- BuPO3H2 adsorbed on Mo(110), with half a layer of O in threefold hollows (2×1), coverage 0.55 per nm², reacted: split into C4H10PO3 (on Mo) and H (on O), 1 O-H bond opened: vdW-DF2 (remark: not checked against measurements; other products may be lower) adsorption energy with surface reaction, referenced to the gas-phase molecule (exothermic negative) -2.11 eV
- hexafluoroacetylacetone (enol) adsorbed on Si(100)-(2×1), with one OH and one H on each dimer, and every OH on the same side of the row, coverage 0.85 per nm², reacted: 1 of its O on 1 Si, 1 of its C on 1 Si, inserted into a surface bond, and in the adsorbate 1 O-H bond opened and 1 O-H bond formed, and in the surface 1 Si-Si bond opened: RPBE-D3//r2SCAN+rVV10 (remark: not checked against measurements; other products may be lower) adsorption energy with surface reaction, referenced to the gas-phase molecule (exothermic negative) -0.85 eV
- Ta(NMe2)5 adsorbed on bare CoSi2(111), ending in a Si-Co-Si trilayer, coverage 0.91 per nm², reacted: split into TaC8H24N4 (on Co and Si) and C2H6N (on Si), 1 Ta-N bond opened: r2SCAN+rVV10 (remark: not checked against measurements; other products may be lower) adsorption energy with surface reaction, referenced to the gas-phase molecule (exothermic negative) -1.52 eV
- HCl on the bare, symmetric-dimer (2×1)-reconstructed diamond(100) surface, coverage 0.99 per nm², reacted: split into Cl (on C) and H (on C), 1 Cl-H bond opened: RPBE-D3//r2SCAN+rVV10 (remark: the same calculation in r2SCAN+rVV10 missed its lab check; other products may be lower) adsorption energy with surface reaction, referenced to the gas-phase molecule (exothermic negative) -2.43 eV
- Cl₂ adsorbed on the chlorine-terminated Si₀.₅Ge₀.₅(100) surface with a (2×1) dimer reconstruction and a single Cl on each dimer atom, coverage 0.82 per nm², reacted: split into 2 × Cl (on Si), 1 Cl-Cl bond opened: rev-vdW-DF2//r2SCAN+rVV10 (remark: not checked against measurements; one random arrangement of the alloy; other products may be lower) adsorption energy with surface reaction, referenced to the gas-phase molecule (exothermic negative) -1.70 eV
- Hf(NEtMe)4 adsorbed on α-cristobalite SiO2(101) with 4.9 single silanols per nm², coverage 0.61 per nm², reacted: HfC12H34N4 (with H2 from the surface, on O): HSE06-D3//r2SCAN+rVV10 (remark: the same calculation in r2SCAN+rVV10 missed its lab check; other products may be lower) adsorption energy with surface reaction, referenced to the gas-phase molecule (exothermic negative) -2.96 eV
- HBr-adsorbed hydroxylated bixbyite In₂O₃ (111) surface, 3.4 bridging OH groups/nm², coverage 0.56 per nm², reacted: split into Br (on In) and H (on O), 1 Br-H bond opened: r2SCAN+rVV10 (remark: not checked against measurements; other products may be lower) adsorption energy with surface reaction, referenced to the gas-phase molecule (exothermic negative) -2.18 eV
- CO₂ bound to hydroxylated monoclinic HfO₂(1̄11), areal OH densities: terminal 2.3/nm², bridging 2.3/nm², coverage 0.76 per nm², reacted: CHO3 (with OH from the surface, on Hf): r2SCAN+rVV10 (remark: not checked against measurements; other products may be lower) adsorption energy with surface reaction, referenced to the gas-phase molecule (exothermic negative) -1.22 eV
- AlMe3 adsorbed on bare α-Al2O3(0001), coverage 0.73 per nm², reacted: split into AlCH3 (on O) and 2 × CH3 (on Al), 2 Al-C bonds opened: HSE06-D3//r2SCAN+rVV10 (remark: not checked against measurements; counts from the monomer, though the vapour can be largely dimers; other products may be lower) adsorption energy with surface reaction, referenced to the gas-phase molecule (exothermic negative) -4.59 eV
- ClF₃/H(1 ML, fcc)/Ru(0001), coverage 0.99 per nm², reacted: split into F2Cl (on Ru) and F (on Ru), 1 Cl-F bond opened: r2SCAN+rVV10 (remark: not checked against measurements; other products may be lower) adsorption energy with surface reaction, referenced to the gas-phase molecule (exothermic negative) -2.97 eV
- SiCl₄ adsorbed on tetragonal SrTiO₃(001) with a hydroxylated SrO termination carrying 3.3 OH shared between two Sr atoms and 3.3 lattice OH per square nanometre, coverage 0.83 per nm², reacted: split into SiCl3 (on O and Sr) and Cl (on Sr), 1 Si-Cl bond opened: HSE06-D3//r2SCAN+rVV10 (remark: not checked against measurements; the real surface's reconstruction is left out; the surface is metastable, as it has a lower form; other products may be lower) adsorption energy with surface reaction, referenced to the gas-phase molecule (exothermic negative) -3.44 eV
- XeF₂ at the β-Si₃N₄(0001) surface with F and NH densities of 6.0 and 6.0 per nm², coverage 0.67 per nm², reacted: split into Xe (unbound) and 2 × F (on Si), 2 Xe-F bonds opened: rev-vdW-DF2//r2SCAN+rVV10 (remark: not checked against measurements; other products may be lower) adsorption energy with surface reaction, referenced to the gas-phase molecule (exothermic negative) -0.55 eV
- SiMe3(NEt2) adsorbed on bare θ-TaN(0001), ending in Ta, coverage 1.12 per nm², reacted: split into SiC6H16N (on Ta), CH2 (on Ta) and H (on Ta), 1 Si-C and 1 C-H bonds opened: rev-vdW-DF2 (remark: the same calculation in r2SCAN+rVV10 missed its lab check; the surface is metastable, as it has a lower form; other products may be lower) adsorption energy with surface reaction, referenced to the gas-phase molecule (exothermic negative) -3.72 eV
- SiH2(NEt2)2 adsorbed on TiN(111), with a full layer of O in the places of the next N, coverage 0.68 per nm², reacted: its Si on 1 O, rearranged, and in the adsorbate 1 Si-H bond opened and 1 N-H bond formed: vdW-DF2 (remark: not checked against measurements; an idealized termination; other products may be lower) adsorption energy with surface reaction, referenced to the gas-phase molecule (exothermic negative) -1.86 eV
- SiCl₄/GaN(101̄0), clean surface, coverage 1.01 per nm², reacted: split into SiCl3 (on Ga and N) and Cl (on Ga), 1 Si-Cl bond opened: rev-vdW-DF2//r2SCAN+rVV10 (remark: not checked against measurements; other products may be lower) adsorption energy with surface reaction, referenced to the gas-phase molecule (exothermic negative) -2.65 eV
- AlMe2Cl adsorbed on bare Ge(100), with buckled dimers (p(2×2)), coverage 0.78 per nm², reacted: split into AlCH3Cl (on Ge) and CH3 (on Ge), 1 Al-C bond opened: rev-vdW-DF2//r2SCAN+rVV10 (remark: the same calculation in r2SCAN+rVV10 missed its lab check; counts from the monomer, though the vapour can be largely dimers; other products may be lower) adsorption energy with surface reaction, referenced to the gas-phase molecule (exothermic negative) -1.53 eV